DFT results

ordered Cd₀.₅Zn₀.₅Te in P3m1 | rev-vdW-DF2 | conduction-band effective mass 0.05 m₀
Cd5S3Se2 in R3m, -0.75% uniaxial strain along [0001] | PBE+D4 | conduction-band effective mass 0.09 m₀
rutile zinc fluoride in P4₂/mnm, +1.6% axial strain in the [100] direction | optB88-vdW | conduction-band effective mass 0.44 m₀
Zr₂CaBaO₆ in Fm3̄m | PBEsol+U | conduction-band effective mass 0.49 m₀
Zn₃Cd₂S₃Se₂ in R3m, (0001) plane strained biaxially by +1.6%, remaining dimensions unchanged | LDA | conduction-band effective mass 0.11 m₀
Pb2BiTaO6 in R-3, +1% uniaxial strain along [11-20] | PBE | conduction-band effective mass 0.65 m₀
Ga2PAs in Cm, +0.8% uniaxial strain along [001] | GLLB-SC | conduction-band effective mass 0.17 m₀
Mo4S7Se in Cm | GFN1-xTB (tight binding) (remark: doubtful: it relaxed to a cell whose proportions differ from the given one's by over 8%) | conduction-band effective mass 0.82 m₀